Si(100)-(2×1):OH,H with one OH and one H per dimer and the OH groups aligned along one side of the row, reaction O-H* + MoO2Cl2 → O-MoO2Cl* + HCl (first ligand exchange), lateral cell area of 1.18 nm² by transition-state theory on HSE06-D3(BJ)//r2SCAN+rVV10 with a ωB97M-V cluster correction (remark: r2SCAN+rVV10 missed its lab check on barriers) → log10 of the rate constant in s⁻¹ from the adsorbed state at 400 °C 8.2